First-principles data

Compound	Space group	Case	Functional	Cleavage energy [J/m^2]
TaSeS	R3m, No. 160	nanosheet, N = 2 layers	PBE+D3(BJ)	0.65
W3S5Se	Cm, No. 8	nanosheet, N = 2 layers	PET-MAD-S 1.6+D3(BJ) (machine-learned potential)	0.52